DFT results

crystal	symmetry	theory	5d-projected electron count per Hg site in the occupied bands	E_F-referenced center of mass of the occupied Hg 5d partial DOS [eV]
PuPtHg	Cmcm	DFT (r2SCAN)	9.9	-7.64